Task: estimate the RPBE result for D022 titanium trialuminide(100) surface (space group I4/mmm, #139) (thickness t = 7.6 Å) (remark: doubtful: it includes the strain energy of another functional's geometry).
Answer: surface energy per unit area 1.67 J m-2

Task: estimate the LDA result for a (0001) film of Mg3Sn (about 10 Å thick, with Zn for the outermost Mg) (remark: doubtful).
Answer: near-Fermi-level density of states (DOS, window half-width ≈ 0.2 eV) 0.437 states/eV per atom

Task: estimate the r²SCAN result for monoclinic HgZn₅Te₆ (space group Cm, #8).
Answer: shortest interatomic distance 2.632 Å

Task: estimate the HSE06@PBE result for the (10-10) surface of cinnabar-type HgSe (space group P3121) (9.8 Å film).
Answer: ionization potential 6.38 eV
As measured, HgSe (F-43m) has an ionisation energy of 5.8 eV (photoelectric threshold).

Q: What does PW91 give for L10 FeNi(110) surface (thickness t = 3.5 Å) (remark: doubtful: it includes the strain energy of another functional's geometry)?
A: The surface energy per unit area is 2.28 J m-2.

Task: estimate the PBEsol result for the (11-20) surface of NiCoO2 (space group R-3m) (8.3 Å film).
Answer: surface energy per unit area 1.48 J m-2

Task: estimate the PBEsol result for Na4SSe (space group P4/mmm).
Answer: formation energy from the elements -1.05 eV per atom

Q: What does PBE give for Ba-site Sr in tetragonal barium tungstate (site fraction 1/4)?
A: The a-axis length is 5.666 Å, the unit cell dimension c is 12.73 Å, the ⟨dNN⟩ (dopant site, 8-fold coordination) is 2.715 Å and the relative variation of the volume per atom is -3.209 %.